tetragonal BaTiO₃(100) with a Cs₂TeBr₆(100) overlayer by r2SCAN+rVV10 with HSE06 band edges → E_v(Cs₂TeBr₆) - E_v(BaTiO₃) -0.828 eV, E_c(Cs₂TeBr₆) - E_c(BaTiO₃) -1.68 eV
KLuS₂(101̄1) with an AgInTe₂(110) overlayer by r2SCAN+rVV10 with HSE06 band edges → E_v(AgInTe₂) - E_v(KLuS₂) 1.30 eV, E_c(AgInTe₂) - E_c(KLuS₂) -1.18 eV
Co₂MnSn(110)/AlAs(110) Schottky contact by r2SCAN+rVV10 with HSE06 band edges (remark: this method failed a lab check: a barrier's change between two metals on one substrate) → electron Schottky barrier 0.440 eV, hole Schottky barrier 1.54 eV
Cu₃Ge(100) deposited on Cu(111) by r2SCAN+rVV10 → interfacial work of separation 2.99 J/m2, shortest nearest-neighbour distance across the interface 2.54 angstrom, work function of Cu₃Ge minus that of Cu -0.0924 eV
HfTe₃(101̄) deposited on Bi₂Te₃(0001) by r2SCAN+rVV10 → shortest nearest-neighbour distance across the interface 3.52 angstrom, potential step due to the interface dipole 0.0550 eV
CuTe(001) deposited on BaCu₂O₂(112) by r2SCAN+rVV10 (remark: this method failed a lab check: work of separation) → interfacial work of separation 0.345 J/m2
Nb3GaC [Cmcm] by r2SCAN meta-GGA → smallest commensurate supercell area on AlN(0001) with strain ≤ 2% 234 Å², epitaxial strain on AlN(0001) (best simple match) 11.7 %
CdCl2 on SbI3 by HSE06 with r2SCAN's spin-orbit shift → theoretical band gap of SbI₃ 2.42 eV, theoretical band gap of CdCl₂ 5.39 eV